- ordered BaZr₀.₅Ti₀.₅O₃ [Fm3̄m]: DFT (r2SCAN) maximum oxygen nuclear quadrupole resonance (NQR) frequency 0.183 MHz
- Ba4CaB3N6 [Im-3m]: DFT (r2SCAN) maximum nitrogen nuclear quadrupole resonance (NQR) frequency 0.059 MHz
- ordered Cd₀.₇₅Zn₀.₂₅O [P4̄3m]: DFT (r2SCAN) maximum oxygen nuclear quadrupole resonance (NQR) frequency 0.290 MHz
- Ra2ScPuO6 [Fm-3m]: r2SCAN+U maximum oxygen nuclear quadrupole resonance (NQR) frequency 0.436 MHz
- BaPa₂N₄ [Fd3̄m]: DFT (r2SCAN) maximum nitrogen nuclear quadrupole resonance (NQR) frequency 0.055 MHz
- strontium yttrium niobate [Fm3̄m]: DFT (r2SCAN) maximum oxygen nuclear quadrupole resonance (NQR) frequency 0.424 MHz
- A-site-ordered perovskite strontium copper titanate: r2SCAN+U maximum oxygen nuclear quadrupole resonance (NQR) frequency 0.645 MHz
- A-site-ordered perovskite LaCu₃Mn₄O₁₂: r2SCAN+U maximum oxygen nuclear quadrupole resonance (NQR) frequency 1.44 MHz